[r2SCAN meta-GGA] TiNiPd2 (P4/mmm) (remark: without LO-TO splitting): top zone-centre optical mode = 230 cm-1
[CAM-B3LYP] Pb4CdSTe4 (R-3m), at 6 GPa: computed Eg^dir = 3.086 eV
[r2SCAN meta-GGA] CaLaPd2As2 (P-3m1), +1.2% strain applied along the [11-20] axis: average volume per atom = 22 A^3/atom
[GGA-PBEsol] LiTlC (F-43m) (remark: without LO-TO splitting): top zone-centre optical mode = 328 cm-1
[HSE06 hybrid DFT] Mg3ZnCl8 (C2) (remark: doubtful: it includes the strain energy of another functional's geometry): mixing energy relative to ZnCl2 and MgCl2 in the I-42d structure = 0.726 meV atom⁻¹
[SG4] Cu2CdGeSeTe3 (Cm), ε_biax = +0.75% in the (001) plane: average volume per atom = 27 A^3/atom
[r2SCAN meta-GGA] ordered Ba0.5Ca0.5Mo2O4 (Amm2) (remark: without LO-TO splitting): top zone-centre optical mode = 611 cm-1
[MACE-MPA-0+D3(BJ) (machine-learned potential)] ordered InTe0.5Se0.5 (R3m) (remark: without LO-TO splitting): top zone-centre optical mode = 202 cm-1
[DFT-LDA] Cs3Rb3ZnHg2Te3 (Imm2) (remark: doubtful): orientationally averaged effective hole mass (harmonic average) = 1.478 m_0
[r2SCAN meta-GGA] CaAl2Sb2 (R-3m): ρ = 3.924 g/cm3, nearest-neighbor distance averaged over all atoms = 2.755 angstrom, unit-cell parameter a = 4.315 angstrom, unit-cell parameter c = 26.58 angstrom, average Sb-site bond length (3 nearest neighbors) = 2.722 angstrom
[PET-OMat-S (machine-learned potential)] Ba4PbO5 (I4), ε_biax = +3% in the (001) plane: strain energy Es = 13.78 meV atom⁻¹, mean in-plane stress σ∥ (positive = tensile) = 3.180 GPa
[SevenNet-0 (machine-learned potential)] AgCuAsO4 (I-4) (remark: doubtful: the result may have an error that comes from the set-up or the analysis; without LO-TO splitting): top zone-centre optical mode = 690 cm-1
[r²SCAN+D3(BJ)] strontium metavanadate (SrV2O6) (C2/m): static dielectric constant ε0 = 23
[r2SCAN meta-GGA] Sc3Au2Pt (P4/mmm): average volume per atom = 19 A^3/atom
[r²SCAN-L] CaCdZn2Te4 (R3m): computed energy gap = 1.1 eV
[HSE06 hybrid DFT] ordered Mg0.5Hg0.5Se (P-4m2), (001) plane strained biaxially by +3.6%, remaining dimensions unchanged: lowest optical phonon frequency at Γ (imaginary shown as negative) = 47.42 cm-1
[GGA-PBEsol] BaCoS2O8 (C2/m): maximum spin magnetic moment on a single atom = 2.578 μ_B
[r2SCAN meta-GGA] copper antimony ditelluride (CuSbTe2) (Pnma): ρ = 6.234 g/cm3, nearest-neighbor distance averaged over all atoms = 2.625 angstrom, unit-cell parameter a = 6.868 angstrom, unit-cell parameter b = 4.286 angstrom, unit-cell parameter c = 15.94 angstrom, average Te-site bond length (first coordination sphere) = 2.617 angstrom
[rVV10] Ga2Al3N3P2 (R3m): computed energy gap = 0.0 eV
[DFT-LDA] ordered Mg0.75Zn0.25Se0.25Te0.75 (R3m) (remark: doubtful: it includes the strain energy of another functional's geometry): formation enthalpy = -0.8 eV per atom
[vdW-DF3-opt1] LaIrH6 (R-3m), -1.2% biaxial strain in the (11-20) plane: average volume per atom = 9 A^3/atom
[r2SCAN meta-GGA] MnZnGa (P4/nmm): average volume per atom = 15 A^3/atom
[optPBE-vdW] Pt2RhAl (P4/mmm): average volume per atom = 15 A^3/atom
[GGA-PBEsol] MgZn5Se6 (P3m1): average electron effective mass = 0.10 m_0